{"compound": "CuSe2", "space_group": "Pa-3", "system": "(001) surface, 12.0 Å film", "method": "DFT (PBE)", "work function Φ [eV]": 5.00}
{"compound": "CuHf2Pt", "system": "(110)-oriented slab, around 9 angstroms thick, outermost copper swapped out for zinc", "method": "DFT (PBE)", "work function Φ [eV]": 4.25}